First-principles data

* a free-standing (110) film of 6 cation layers cut from tetragonal (P42/nmc) HfO2, indexed on a 3.6 × 3.6 × 5.2 Å cell, with 1 × (O replaced by 2 Cl) on each face per 26 Å² cell: one-shot HSE06 on r2SCAN+rVV10 orbitals and geometries (remark: not checked against measurements; the film left that phase as it relaxed, and what it became depends on the search) area-normalized excess energy ΔE/2A (average of both faces, relative to the crystal and free HCl and H<sub>2</sub>O at 0 K) 0.605 J/m^2, excess energy over the bulk monoclinic (P21/c) polymorph and free HCl and H<sub>2</sub>O molecules at 0 K 319.2 meV per cation
* the gas-phase dissociative electron attachment e⁻ + ZrI → Zr⁻ + I: ωB97M-V//ωB97X-D3(BJ) (remark: not checked against measurements; includes a large, rough spin-orbit shift; a ground state's spin is unsure; an atom's spin-orbit lowering may be too small) thermochemical onset at 0 K 2.82 eV
* a-In<sub>2</sub>O<sub>3</sub>, In atom (bonded to 6 O; 2.62 Å from the defect) at an O vacancy holding two H (charge +2; as one H on metal and a hydroxyl; the missing O was bonded to 4 In; nearest metals In at 2.0 Å, In at 2.3 Å, In at 2.4 Å, In at 3.0 Å and In at 3.7 Å): r2SCAN (remark: not checked against measurements; a learned potential made the glass; without the cell's charged background, about 0.2 eV higher per unit of positive charge; with the core hole its sign may differ) In 1s BE shift (initial state only) vs. mean In BE of the defect-free film 0.39 eV, initial-state ΔBE(In 1s) vs. the same atom without the defect 0.39 eV
* reaction [Co(OH)(H<sub>2</sub>O)<sub>5</sub>]²⁺ ⇌ [Co(OH)<sub>2</sub>(H<sub>2</sub>O)<sub>4</sub>]⁺ + H⁺ in aqueous solution: r2SCAN-D4/SMD//B3LYP-D4 with 12 explicit outer waters (remark: the same calculation in ωB97M-V/SMD missed its lab check; the method's mean absolute error on like measurements is 2.6 log units) acid ionization constant (pK_a) at 25 °C 3.5
* 4H-SiC, Ar<sub>i</sub> defect, most stable configuration on the diffusion path: HSE06 (remark: not checked against measurements) P<sub>min</sub> (q = 0), lowest principal value of the elastic dipole tensor P<sub>ij</sub> (P > 0 for expansion) 15.7 eV, second-largest principal component of the elastic dipole tensor for charge state 0 (positive if the defect expands the lattice) 15.7 eV, highest principal component of the elastic dipole tensor, P<sub>max</sub> (charge state 0, positive for expansion of the host) 53.1 eV
* initially clean Al(100) after adsorption of 3.1 Cl atoms per nm², reaction HCl(g) → Cl(surface) + 1/2 H2(g), 1.27 nm² surface cell: RPBE//r2SCAN+rVV10 (remark: r2SCAN+rVV10 missed its lab check; a rebuilt layer, which a real surface needn't reach) mean ΔE<sub>rxn</sub> from zero up to this coverage -1.05 eV
* gas-phase elimination of atomic bromine from GeBr<sub>2</sub>⁺ yielding GeBr⁺: ωB97M-V//ωB97X-D3(BJ) (remark: not checked against measurements) reaction energy for dissociation at 0 K 0.96 eV
* adsorbed HfCl<sub>4</sub> on amorphous InGaZnO<sub>4</sub> at an OH coverage of 6.9 groups per nm², molecularly adsorbed at 0.86 per nm²: rev-vdW-DF2//r2SCAN+rVV10 (remark: not checked against measurements; one small patch, and a learned potential made the glass; the surface is metastable, as it has a lower form; a bond of the surface opens) electronic adsorption energy ΔE<sub>ads</sub>, exothermic negative -2.57 eV
* baddeleyite (ZrO<sub>2</sub>), Sb<sub>Zr</sub> defect, charge -1, atom: O with 3 Zr at 2.12 to 2.20 Å and 1 Sb at 2.60 Å, 2.6 Å from the defect: r2SCAN ΔSCF (remark: such values missed their lab check) ΔE<sub>B</sub>(O 1s) relative to the same site in the perfect lattice -0.67 eV, O 1s core-level shift with respect to the site-averaged pristine bulk value -0.44 eV, O 1s BE shift due to initial-state effects, relative to the same lattice site in the pristine bulk -0.52 eV, screening contribution to the O 1s binding-energy shift with respect to the corresponding site in the pristine crystal -0.15 eV
* zinc-blende InP, F<sub>P</sub> defect, q = +2, F relaxed off-site, no electron–phonon scattering, defect density 1e20 cm⁻³: r2SCAN + T-matrix and Boltzmann transport (remark: this method missed its lab check on dopants that give free carriers; the defect's scattering is probably a little low; rough, as a distortion around the defect is nearly unstable) lattice thermal conductivity κ<sub>L</sub> at 300 K including only the force-constant perturbation of the defect 13.6 W m-1 K-1
* H-covered (0001) surface of AlN, reaction Al(CH3)3(g) + H* → Al(CH3)2* + CH4(g) (exchange with a surface group; the molecule's C atom bonds to the surface group's H atom, and the rest of the molecule stays on the surface) at a surface Al atom, H adatoms at 0.75 per surface atom, 1.00 nm² cell: transition-state theory on RPBE//r2SCAN+rVV10 (remark: not checked against measurements; other bonds change too) log10 of the number of barrier crossings per second per free site from the gas at 1 Torr, 1100 °C -5.1, log10 of the number of barrier crossings per second per free site from the gas at 1 Torr, 1350 °C -4.3, log10 of the number of barrier crossings per second per free site from the gas at 1 Torr, 1600 °C -3.8
* interstitial B at the (011) twin boundary of C54-TiSi<sub>2</sub>, solute loading 3.53 atoms nm⁻², a the shortest axis, c the longest: PBEsol + Landauer transport (remark: the same calculation in r2SCAN missed its lab check on pure metals' clean boundaries; may not be converged) segregation-induced change in GB specific resistance 1.12 fΩ m², resistance-area product 1.91 fΩ m², R̄ 53.8 %, Landauer conductance divided by cross-sectional area 0.2823 ×10¹⁵ S/m²
* OH-covered amorphous SiO<sub>2</sub> (4.1 nm⁻²), etch step (*O)2SiF2 + HF(g) → (*O)SiF3 + *OH (HF breaking the Si-O back bond; once the site has reacted with 1 HF), initial Si site coordination: 2 F at 1.57/1.57 Å + 2 O at 1.61/1.61 Å, A<sub>cell</sub> = 1.45 nm²: r2SCAN+rVV10 (remark: this method missed its lab check on barriers; one patch of a glass that a learned potential made; one site of one small amorphous model; the surface is metastable, as it has a lower form) activation energy E<sub>a</sub>, referenced to the adsorbed state 1.46 eV, transition-state energy relative to the separated reactants 0.70 eV, reverse activation barrier, E<sub>a</sub>,rev 1.30 eV
* aqueous [Pd(C3H4N2)(OH)(H2O)2]⁺, square planar, singlet, ligand bound by 1 ring N, protonated at ring N; ligand, in any protonation state: imidazole: B3LYP-D4/C-PCM with no outer waters largest harmonic wavenumber 3797 cm-1
* gas-phase dissociation TaCl3(NMe2)⁻ → TaCl3 + NMe2⁻: ωB97M-V//ωB97X-D3(BJ) (remark: not checked against measurements; a ground state's spin is unsure; spin-contaminated) reaction energy for dissociation at 0 K 4.37 eV
* formation of the neutral aqueous complex [VOF<sub>2</sub>(H<sub>2</sub>O)<sub>3</sub>] from [VOF(H<sub>2</sub>O)<sub>4</sub>]⁺ and F⁻ with release of H<sub>2</sub>O: ωB97M-V/SMD//B3LYP-D4 with no outer waters (remark: this method missed its lab check; the method's mean absolute error on like measurements is 8.1 log units) decadic logarithm of the complexation constant at 25 °C 18.8, standard reaction Gibbs energy at 25 °C -107.3 kJ mol⁻¹